First-principles data

| compound | symmetry | system | method | remark | result | lab value |
|---|---|---|---|---|---|---|
| HfMoN₄Zr₂ | P3m1, No. 156 | Nb_Hf, 1/4 substitution | HSE06 | - | density of states within about 0.4 eV of the Fermi level 0.356 states/eV per atom | - |
| FeSn2 | I4/mcm | - | LDA | not the ground state | density of states within about 0.4 eV of the Fermi level 0.711 states/eV per atom; spin polarisation near the Fermi level -40.69 %; largest spin moment on one atom 1.354 μB | ordered moment 1.64 μB (C16 (CuAl2 type), for Fe, 5 K) |
| Cu₆La₂Sr | - | (101̄0) thin film, thickness ≈ 13 Å, indexed as {11-20} in the underlying hexagonal cell, Li substituted for the outermost Cu | HSE06 | - | calculated band gap 0.00 eV | - |
| N₂ScTi₂ | Immm, No. 71 | - | PET-MAD-S 1.6 (machine-learned potential) | - | volume 12.2 Å³ per atom | - |
| BaMoO4 | C2/c | Ca substituting for Mo, 1 in 4 | rMS-RPBEl | - | net spin moment of the cell 4 μB; largest spin moment on one atom 0.738 μB | - |
| In₂S₃ (indium sulfide) | Pbam, No. 55 | nanosheet, number of layers: 1 | rVV10 | - | calculated band gap 1.80 eV | bulk In2S3 (β, I41/amd): band gap 2.0 eV |
| Co2AlGe | P4/mmm | - | r2SCAN | - | lattice constant a 3.818 Å; lattice constant c 3.135 Å | - |
| GaLa₅Se₄(100) surface | I4/m, No. 87 | film thickness 9.6 Å | HSE06 | - | calculated band gap 0.00 eV | - |
| Hf2Ge | I4/mcm | Be substituting for Ge, 12.5% Be | r2SCAN | - | density of states within about 0.4 eV of the Fermi level 0.543 states/eV per atom | - |
| In5AlAs4Sb2 | P3m1 | neutral F interstitial, 36-atom cell, from the pure elements | r2SCAN+D4 | doubtful: it includes the strain energy of another functional's geometry | defect formation energy -2.71 eV | - |
| Hf₂N₅NbZr₂ | I4mm, No. 107 | - | r2SCAN | - | lattice constant a 3.196 Å; lattice constant c 22.75 Å; density 10.04 g/cm³; mean distance to the nearest neighbour 2.231 Å; shortest distance between two atoms 2.159 Å | - |
| Au₄RhSc₅ | P4/mmm, No. 123 | - | r2SCAN+SOC | - | density of states within about 0.2 eV of the Fermi level 0.649 states/eV per atom | - |
| HfAuAg | P4/mmm | (110) surface, 7.5 Å film | PBEsol | - | density of states within about 0.2 eV of the Fermi level 0.601 states/eV per atom | - |
| NaBiF₆ (sodium hexafluorobismuthate) | R3̄, No. 148 | Ba_Na, 1/4 substitution | PBEsol+D3(BJ) | doubtful: it includes the strain energy of another functional's geometry | substitution energy -4.69 eV | - |
| Mo₈TaW₂ | C2/m, No. 12 | - | PET-MAD-S 1.6 (machine-learned potential) | - | shear modulus (Hill average) 97.95 GPa; Young's modulus (Hill average) 250.6 GPa; Poisson's ratio (Hill average) 0.279; longitudinal speed of sound in a polycrystal 5.073 km/s; transverse speed of sound in a polycrystal 2.808 km/s; elastic Debye temperature 369.6 K | - |
| CrFeRh14 | P4/mmm | Ru substituting for Rh (site 2 of 5), 1 in 28 | PBEsol | - | density of states within about 0.4 eV of the Fermi level 1.228 states/eV per atom; spin polarisation near the Fermi level 8.45 %; net spin moment of the cell 7.746 μB; largest spin moment on one atom 2.788 μB | - |
| Hf₃N₈TiZr₃ | R3̄m, No. 166 | neutral V_N (6-fold site), calculated in a cell of 60 atoms | MS0 | doubtful | density of states within about 0.4 eV of the Fermi level 0.202 states/eV per atom | - |
| Ag₂CrO₂ | P3̄m1, No. 164 | - | PBEsol+U | - | density of states within about 0.2 eV of the Fermi level 0.273 states/eV per atom; spin polarisation near the Fermi level 76.91 %; largest spin moment on one atom 2.837 μB | - |
| RuTi₂(100) surface | I4/mmm, No. 139 | film thickness 7.6 Å | r2SCAN | - | mean distance to the nearest neighbour 2.560 Å; distance between the film's outermost nuclei 5.941 Å; shortest distance between two atoms 2.510 Å | - |
| BiIn₂Ti₅(100) surface | I4/mmm, No. 139 | film thickness 6.3 Å | r2SCAN+rVV10 | - | surface energy 1.59 J/m² | - |
| GePdSc | P31m, No. 157 | Pb_Ge (next to 6 Pd and 3 Sc), 1/9 substitution | r2SCAN | - | lattice constant a 6.772 Å; lattice constant c 3.987 Å; mean distance from the doped site to its 9 nearest neighbours 2.835 Å; change in volume per atom 2.685 % | - |
| Au₂Si₂Yb | - | (100) thin film, roughly 11 Å in thickness, outermost Au sites occupied by Ag | HSE06 | doubtful | density of states within about 0.2 eV of the Fermi level 0.334 states/eV per atom | - |
| Pt (platinum) | I4/mmm, No. 139 | Au_Pt, 1/32 substitution | r2SCAN | - | lattice constant a 3.383 Å; lattice constant c 2.716 Å; mean distance from the doped site to its 10 nearest neighbours 2.765 Å; change in volume per atom 0.415 % | - |
| PtSe₆V₂ | C2/m, No. 12 | nanosheet, number of layers: 1 | r2SCAN+D3(BJ) | - | cleavage energy 0.47 J/m² | - |
| orthorhombic barium orthosilicate | - | Ca_Ba (7-fold site), 1/8 substitution | PBEsol | - | substitution energy 0.01 eV | - |
| Pt2PdAl | P4/mbm | Co substituting for Pt, 1 in 16 | PBEsol | - | density of states within about 0.4 eV of the Fermi level 0.599 states/eV per atom; spin polarisation near the Fermi level -11.82 %; net spin moment of the cell 2.648 μB; largest spin moment on one atom 1.685 μB | - |
| B₃N₆NaPbSr₃ | R3̄m, No. 166 | - | r2SCAN | - | bulk modulus 80 GPa | - |
| Fe2Ni | Pnma | - | r2SCAN | - | energy of formation -0.02 eV per atom | - |
| tugtupite (AlBeClNa₄O₁₂Si₄) | - | neutral Siᵢ, calculated in a cell of 46 atoms | optB86b-vdW | - | net spin moment of the cell 2 μB; largest spin moment on one atom 0.494 μB | - |
| AgCu₃(110) surface | P4/mmm, No. 123 | film thickness 5.7 Å | BEEF-vdW | doubtful: it includes the strain energy of another functional's geometry | surface energy 1.11 J/m² | - |
| MnAl (manganese aluminum) | Pm3̄m, No. 221 | Mg_Al, 1/16 substitution | r2SCAN | - | density of states within about 0.4 eV of the Fermi level 0.498 states/eV per atom; spin polarisation near the Fermi level -37.85 %; net spin moment of the cell 52.7 μB; largest spin moment on one atom 3.438 μB | - |
| CrIrO₈Sc₂ | Cmmm, No. 65 | - | LDA | - | density of states within about 0.4 eV of the Fermi level 0.536 states/eV per atom; spin polarisation near the Fermi level 20.04 %; largest spin moment on one atom 1.341 μB | - |